DFT results

When Al5InP2As4 (space group Pmm2) (-2.4% biaxial strain in the (010) plane) is calculated with r2SCAN, the calculated bandgap energy is 1.31 eV.